First-principles data

TiRh2Co (C2/m, No. 12) / LDA / theoretical bandgap: 0.00 eV
Nb2IrPd, (110)-oriented film, slab thickness of about 8 Å / HSE06 / theoretical bandgap: 0.00 eV